DFT results

Task: estimate the r2SCAN meta-GGA result for BaPr2Sc2O7 (P4_2/mnm).
Answer: hole eff. mass (ab plane) 7.1 m0 and hole eff. mass (c direction) 7.8 m0

Task: estimate the r2SCAN meta-GGA result for Er(ClO4)3·H2O (P-1).
Answer: hole mass along an axis tilted 18° from [1−10] 42 m0

Q: What does r2SCAN+rVV10 give for TlCaSeI (R3m)?
A: The hole eff. mass (ab plane) is 0.87 m0 and the hole eff. mass (c direction) is 0.29 m0.

Task: estimate the r2SCAN+rVV10 result for Cs2PuI2Cl4 (C2/m).
Answer: hole effective mass m_h* at 17° from the (001) normal 1.3 m0 and m_h* along b 3.8 m0

Task: estimate the r2SCAN+U result for SrCr2PaO8 (I-4m2).
Answer: hole eff. mass (ab plane) 6.9 m0 and hole eff. mass (c direction) 2.0 m0

Q: What does r2SCAN meta-GGA give for AcHgH2F8 (P-1)?
A: The hole mass along an axis tilted 9° from [110] is 3.6 m0 and the hole mass along an axis tilted 8° from [1−10] is 15 m0.

Task: estimate the r2SCAN meta-GGA result for MgZnTi2O6 (C2/c).
Answer: m_h* along b 3.0 m0, hole mass along an axis tilted 25° from [101] 3.7 m0 and hole mass along an axis tilted 8° from [10−1] 7.2 m0

Q: What does r2SCAN meta-GGA give for Pb2PtPuO6 (C2/m)?
A: The hole eff. mass (8° from c) is 1.3 m0, the m_h* along b is 2.0 m0 and the hole effective mass m_h* at 8° from the (100) normal is 5.5 m0.

Task: estimate the r2SCAN meta-GGA result for SmTbO2Se (P3m1).
Answer: hole eff. mass (ab plane) 0.59 m0 and hole eff. mass (c direction) 3.7 m0

Task: estimate the r2SCAN+rVV10 result for C17H22N2O2 (P1).
Answer: effective mass of holes at 2° to the a-axis 1.6 m0 and effective mass of holes at 5° to the ac-plane normal 6.2 m0

Q: What does r2SCAN+rVV10 give for TbAg(C2O4)(SO4)·H2O (C2/m)?
A: The m_h* along b is 1.9 m0, the hole eff. mass (7° from c) is 2.7 m0 and the hole effective mass m_h* at 7° from the (100) normal is 13 m0.

Task: estimate the r2SCAN+U result for MgTi2Si4O12 (P1).
Answer: hole eff. mass (2° from c) 36 m0

Task: estimate the r2SCAN meta-GGA result for Cs3Ga2F9 (P6_3/mmc).
Answer: hole eff. mass (ab plane) 20 m0 and hole eff. mass (c direction) 9.5 m0

Task: estimate the r2SCAN meta-GGA result for Li4PdHfO6 (C2).
Answer: hole effective mass m_h* at 4° from the (001) normal 2.5 m0, effective mass of holes at 4° to the a-axis 4.0 m0 and m_h* along b 6.4 m0

Task: estimate the r2SCAN meta-GGA result for NpOF (Pmmn).
Answer: m_h* along b 9.6 m0 and a-axis hole effective mass 49 m0

Q: What does r2SCAN+rVV10 give for C20H13N3S (P-1)?
A: The hole mass along an axis tilted 18° from [110] is 1.1 m0, the hole mass along an axis tilted 6° from [1−10] is 4.2 m0 and the hole effective mass m_h* at 2° from the (001) normal is 28 m0.